Calculated properties

Zr-doped MgZnO2 (Pmc2₁) with 3.12% of the Mg sites replaced by Zr (6.6×10²⁰ cm⁻³), ordered-alloy model without spin-orbit coupling, periodic arrangement of neutral dopant atoms, undoped bulk r2SCAN cell dimensions by r2SCAN (remark: the same calculation in HSE06 missed its lab check) → optical effective mass along a (undoped host with as many electrons in rigid bands) 0.496 m_e, optical effective mass along b (undoped host with as many electrons in rigid bands) 0.516 m_e, optical effective mass along c (undoped host with as many electrons in rigid bands) 0.505 m_e
ordered Hf0.5Zr0.5O2 (space group No. 7), point defect Y_Hf, polar orthorhombic phase, Hf and Zr in alternate (001) planes, charge 0, spin 1/2, about C1 symmetry, nucleus: O with 2 Hf at 2.13 to 2.21 Å, 1 Zr at 2.29 Å and 1 O at 2.36 Å, with the most spin by PBEsol on HSE06 geometries (remark: a lower, rearranged state exists; the defect's images may have set the spin's place) → isotropic ¹⁷O hyperfine coupling a -27.0 MHz, axial ¹⁷O hyperfine coupling b (A∥ = a + 2b) -70.3 MHz, quadrupole coupling eQVzz/h of ¹⁷O -6.39 MHz, net spin on the atom (in its Voronoi cell) 0.459 electrons
amorphous oxide of In and Zn in the atomic ratio 1:3, In atom (bonded to 6 O; to 5 O without the defect; 3.05 Å from the defect) at an O vacancy with one H 3.4 Å away (charge -1; as H on metal; the missing O was bonded to 3 In and 1 Zn; the metals nearest to the vacant site are In at 1.7 Å, Zn at 2.0 Å, Zn at 2.2 Å, Zn at 2.7 Å and Zn at 3.0 Å) by r2SCAN (remark: not checked against measurements; a learned potential made the glass; it may ionize in a larger cell; metals trap two of the electrons, and in HSE06 such forms are almost never as stable as charge +1; without the cell's charged background, about 0.2 eV higher per unit of positive charge; with the core hole its sign may differ) → initial-state In 1s binding-energy shift (relative to its element's mean in the defect-free film) 0.26 eV, initial-state In 1s binding-energy shift (relative to the same atom without the defect) -0.06 eV
rutile SnO2 (space group No. 136), Zn_Sn-Zn_Sn, charge -3, spin 1/2, about Cs symmetry, nucleus: Sn with 6 O at 2.00 to 2.08 Å, 4.66 Å from the atom with the most spin by r2SCAN on HSE06 geometries (remark: the isotropic part lacks core polarization) → isotropic ¹¹⁹Sn hyperfine coupling a 37.1 MHz, axial ¹¹⁹Sn hyperfine coupling b (A∥ = a + 2b) 0.48 MHz
H-decorated V_O near the interface between SiO2 and the polar GaN surfaces, amorphous SiO2 on GaN(0001) (Ga face), interface no. 1, 5.8 Å from the interface into the SiO2 by r2SCAN (remark: one site in one model; not checked against measurements) → binding energy (positive if bound) relative to interstitial H 3.9 Å into the amorphous SiO2 (Fermi level at the CBM of GaN) 0.64 eV
amorphous oxide of Ga and Zn in the atomic ratio 1:2, Zn atom (bonded to 4 O; 2.42 Å from the defect) at interstitial H (charge -1; as a hydroxyl; nearest metals Zn at 2.4 Å, Zn at 2.4 Å, Zn at 2.7 Å, Zn at 2.9 Å and Ga at 3.3 Å) by LAK on r2SCAN geometries (remark: such values missed their lab check; a learned potential made the glass; metals trap two of the electrons, and in HSE06 such forms are almost never as stable as charge +1; includes a lasting rearrangement of the glass) → quadrupole coupling C_Q of ⁶⁷Zn 17.2 MHz
amorphous oxide of In and Ga in the atomic ratio 1:2, O atom (bonded to 3 In; 3.43 Å from the defect) at an O vacancy (charge 0; the missing O was bonded to 2 Ga; nearest metals Ga at 1.6 Å, Ga at 1.7 Å, Ga at 2.6 Å, In at 3.3 Å and In at 3.5 Å) by LAK on r2SCAN geometries (remark: such values missed their lab check; a learned potential made the glass) → quadrupole coupling C_Q of ¹⁷O 4.33 MHz
aminated monoclinic HfO2(001), with 3.8 bridging NH2 and 3.8 bridging OH per nm², then modified (added HCl: 1.9 per nm²), recoil ejection of HfCl from the surface, collective outward surface-normal recoil of 25.11 eV on HfCl with its co-shared ligands, 6 Hf-O and 1 Cl-Hf substrate bonds, Hf 3.18 Å below the highest atom, 1.06 nm² cell, 0 K, one trajectory, ejecta = kicked atoms and ligands that came along, less those that separated by r2SCAN molecular dynamics (remark: may be off, as the trajectory didn't conserve energy well) → magnetic moment within the departing fragment's atomic spheres (at 369.41 fs) 0.00 μB, magnetic moment within the departing fragment's atomic spheres (at 423.79 fs) 0.00 μB, magnetic moment within the departing fragment's atomic spheres (at 479.97 fs) 0.00 μB
monoclinic ZrO2, Nb_Zr-Y_Zr, charge +1, spin 1/2, about C1 symmetry, nucleus: Nb with 7 O at 1.89 to 2.28 Å, part of the defect, 3.69 Å from the atom with the most spin by HSE06 (remark: not checked against measurements; the sign means little, as η is near 1) → quadrupole coupling eQVzz/h of ⁹³Nb -70.6 MHz, field-gradient asymmetry η 0.95
the reaction 3/2 [Cu(iPr-amd)]2(g) + 4 Al(CH3)3(g) → Cu3Al(s) + 3 Al(iPr-amd)(CH3)2(g) + 3 C2H4(g) + 3 H2(g), iPr-amd: N,N'-diisopropylacetamidinate by r2SCAN+rVV10//rev-vdW-DF2 (remark: this method missed its lab check, putting depositions too far uphill) → electronic reaction energy -4.02 eV, reaction free energy with each gas at 1 bar (200 °C) -6.03 eV, reaction free energy with each gas at 1 bar (300 °C) -6.37 eV, reaction free energy with each gas at 1 bar (400 °C) -6.70 eV
surface formed when 10.2 Br atoms per nm² are added to clean Si(100) with p(2×2) dimer buckling, recoil ejection of SiBr3 from the surface, single 2.69 eV recoil event, entire SiBr3 fragment knocked perpendicularly away from the surface, initially held by 1 Si–Si bond with its Si atom 1.15 Å lower than the highest atom, lateral cell area 1.18 nm², 0 K by r2SCAN molecular dynamics → rise of the SiBr3 (at 39.58 fs) 0.530 Å, rise of the SiBr3 (at 83.3 fs) 1.01 Å, rise of the SiBr3 (at 150.87 fs) 1.51 Å
MgZn7Se8 (space group F-43m), Ca on Zn's site, an ordered alloy, on the 4b site with 4 Se neighbours at a mean 2.47 Å by DD-RSH-CAM (remark: a charge may not be stable; a further charge may be stable) → highest stable charge 2 e, lowest stable charge 0.00 e